Calculated properties

film of TmAu(100) on SnO2(100), coincidence cell 3 by r2SCAN+rVV10 => shortest distance across 2.10 Å, interface dipole -1.73 eV
film of MgF2(100) on BiAlO3(11-20) by r2SCAN+rVV10 => shortest distance across 1.85 Å